Q: What does r2SCAN with HSE06 band edges give for Ce-site Ir (Ir_Ce) in ceria (CeO2) (remark: spin-orbit coupling matters here, and is left out; less sure for a partly filled d or f shell; r2SCAN misplaces the host's 4f levels; the host's gap may be too narrow)?
A: The transition level above valence band (-1/-3) is 2.60 eV and the transition level below conduction band (-1/-3) is 1.03 eV.

Q: What does DD-r2SCAN give for In-site Rh (Rh_In) in bixbyite In2O3 (In site in a shell of 6 O, mean radius 2.18 Å, charge states +1 and 0 with net moments of 1 μB and 0 μB respectively)?
A: The transition level above valence band (+1/0) is 1.83 eV and the transition level below conduction band (+1/0) is 1.69 eV.

Q: What does r2SCAN with HSE06 band edges give for C on La's site in cubic La2O3 (Ia-3) (on the 24d site with 6 O neighbours at a mean 2.45 Å) (remark: r2SCAN misplaces the host's 4f levels; a lower state may be missing; the host's gap may be too narrow; this method missed its lab check)?
A: The transition level above valence band (+1/-1) is 3.37 eV and the transition level below conduction band (+1/-1) is 1.56 eV.

Q: What does HSE06 give for Cr in an interstitial position (Cr_i) in ordered AlSb0.5As0.5 (P-4m2) (chemically ordered alloy) (remark: a lower state may be missing; spin-orbit coupling matters here, and is left out; less sure for a partly filled d or f shell; a charge may not be stable; this method missed its lab check)?
A: The transition level above valence band (+2/+1) is 0.20 eV and the transition level below conduction band (+2/+1) is 1.14 eV.

Q: What does HISS give for Al-site Ge (Ge_Al) in α-Al2O3 (net spin moment: 0 μB for charge -1, 1 μB for charge -2) (remark: one charge is never the lowest (negative U); this method missed its lab check)?
A: The transition level above valence band (-1/-2) is 8.42 eV and the transition level below conduction band (-1/-2) is 1.03 eV.

Task: estimate the DD-r2SCAN result for the N-As pair (N_i–As_Si) in 4H-SiC (P6_3mc) (most favourable atomic arrangement for each defect charge) (remark: its two charges lie on unlike sites or axes; not checked against measurements).
Answer: transition level above valence band (+1/0) 1.82 eV, pressure coefficient of the transition level's height above the valence band (+1/0) -8 meV/GPa and pressure coefficient of the transition level's depth below the conduction band (+1/0) 11 meV/GPa

Q: What does r2SCAN give for the Mg-Mg pair (Mg_Al–Mg_Al) in AlN (most favourable atomic arrangement for each defect charge) (remark: not checked against measurements)?
A: The transition level above valence band (0/-1) is 0.24 eV, the pressure coefficient of the transition level's height above the valence band (0/-1) is 0 meV/GPa and the pressure coefficient of the transition level's depth below the conduction band (0/-1) is 42 meV/GPa.

Q: What does r2SCAN give for Re on Ga's site in beta-Ga2O3 (C2/m) (on the Ga site with 4 O neighbours at a mean 1.84 Å, net spin 0 μB at charge +4 and 1 μB at charge +3, in a metastable form at charge +3) (remark: this method missed its lab check)?
A: The transition level above valence band (+4/+3) is 0.26 eV and the transition level below conduction band (+4/+3) is 2.76 eV.

Task: estimate the dielectric-dependent range-separated hybrid r2SCAN result for an adatom of vanadium on free-standing monolayer 2H-MoS2 (remark: such values missed their lab check).
Answer: transition level above valence band (+2/+1) 0.33 eV, transition level below conduction band (+2/+1) 2.42 eV, transition level relative to the vacuum level (+2/+1) -6.33 eV, transition level above valence band (+1/0) 1.54 eV, transition level below conduction band (+1/0) 1.22 eV and transition level relative to the vacuum level (+1/0) -5.12 eV

Q: What does DD-r2SCAN give for C on O's site next to Sr on Hf's site in monoclinic HfO2 (P21/c) (in its lowest form at each charge) (remark: its two charges lie on unlike sites or axes; not checked against measurements)?
A: The transition level above valence band (-1/-2) is 4.21 eV, the pressure coefficient of the transition level's height above the valence band (-1/-2) is -1 meV/GPa and the pressure coefficient of the transition level's depth below the conduction band (-1/-2) is 9 meV/GPa.

Task: estimate the r2SCAN result for the H-Sc pair (H_i–Sc_Hf) in ordered Hf0.5Zr0.5O2 (Pc) (total magnetic moment 1 μB for q = +1 and 0 μB for q = 0, metastable configuration at q = +1) (remark: one charge would lose its carrier to a band; the host itself traps this carrier about as well; this method missed its lab check).
Answer: transition level above valence band (+1/0) -0.14 eV and transition level below conduction band (+1/0) 4.61 eV

Task: estimate the HSE06 result for Al-site Re (Re_Al) in YAG (Y3Al5O12) (Ia-3d) (lattice site of multiplicity 16 and Wyckoff letter a, bonded to 6 O, bond lengths averaging 1.92 Å) (remark: spin-orbit coupling matters here, and is left out; less sure for a partly filled d or f shell; a charge may not be stable; the host's gap may be too narrow).
Answer: transition level above valence band (0/-1) 5.64 eV, transition level below conduction band (0/-1) 0.65 eV, transition level above valence band (-1/-2) 5.69 eV and transition level below conduction band (-1/-2) 0.60 eV

Task: estimate the HSE06 result for Ag in an interstitial position (Ag_i) in bromellite (BeO) (remark: a lower state may be missing; the guest may have taken a host atom's site; the carriers may be the host's own; less sure for a partly filled d or f shell; the host's gap may be too narrow; this method missed its lab check).
Answer: transition level above valence band (+1/0) 6.50 eV, transition level below conduction band (+1/0) 3.06 eV, transition level above valence band (0/-1) 7.06 eV and transition level below conduction band (0/-1) 2.50 eV

Q: What does HSE06 on r2SCAN geometries give for an extra Fe atom in amorphous HfO2 (mean over cells' lowest sites) (remark: not checked against measurements; a learned potential made the glass; charge or spin leaves the guest in some cells; this method may prefer other sites)?
A: The transition level above valence band (+1/0) is 4.42 eV and the transition level above valence band (0/-1) is 4.80 eV.

Task: estimate the r2SCAN+rVV10 on r2SCAN geometries result for an additional titanium atom in an amorphous Si-rich SiN:H matrix with 13 atomic percent hydrogen (average of the lowest-energy sites of the cells) (remark: not checked against measurements; the glass is a bond-switching model; the guest binds to a flaw of the glass in some cells; inside a band).
Answer: transition level above valence band (+3/+2) -0.77 eV

Task: estimate the r2SCAN result for O-site As (As_O) in m-ZrO2 (O site surrounded by 3 Zr atoms averaging 2.09 Å away, m_tot(q = +1) = 0 μB, m_tot(q = 0) = 1 μB, q = +1 not in its ground-state configuration) (remark: it has rearranged away from the named sites; one charge is never the lowest (negative U); this method missed its lab check).
Answer: transition level above valence band (+1/0) 2.82 eV and transition level below conduction band (+1/0) 1.33 eV